DFT results

Pb2Ni2O7(100) (space group Fd-3m); r2SCAN meta-GGA; surface energy per unit area 0.94 J/m^2
Ba3B2Se6 (space group R-3c); diffusion Monte Carlo on cohesion (with LDA's fixed nodes, against r2SCAN); DMC correction to E_coh -0.03 eV/atom
Mg2MnWN4 (space group P63/mmc); HSE06 hybrid DFT; calculated minimum direct band gap 0.88 eV; density 7.68 g cm⁻³
palmierite-type Ba3(PO4)2; HSE06 hybrid DFT; calculated minimum direct band gap 7.10 eV